Simulation summary

Crystal & Space group & Case & Method & Remark & Result \\
\hline
orthorhombic BaCaCdAs$_2$ & #36 & (100) surface, 6.6 Å thick & r2SCAN meta-GGA & - & calculated electronic band gap 0.7 eV \\
tetragonal V$_2$S & #129 & 2D sheet, 1-layer & rVV10 & - & work function 4.5 eV \\
tetragonal Zr$_2$Ni$_2$Au & #127 & (101) surface, 10.4 Å thick & DFT (PBEsol) & - & density of electronic states g(E) within roughly 0.2 eV on either side of the Fermi level 0.782 states/eV per atom \\
monoclinic ordered Sr$_{0.5}$Ca$_{0.5}$LaAgTe$_3$ & #6 & - & WC & doubtful: it includes the strain energy of another functional's geometry & CaLaAgTe$_3$–SrLaAgTe$_3$ mixing energy (P21/m endmembers as reference) 2.382 meV atom⁻¹ \\